Q: What does HSE06 give for a nitrogen-on-oxygen substitution paired with the fluorine interstitial in quartz (silica) (space group P3221) (charge -1, spin 1/2, about C1 symmetry, nucleus: N with 2 Si at 1.69 to 1.73 Å, part of the defect and with the most spin)?
A: The p contribution to the site's PAW-sphere spin magnetisation is 0.548 electrons.